Simulation summary

According to B3PW91, rhombohedral ZrAl2BaO6 (R32) has a calculated band gap of 4.91 eV.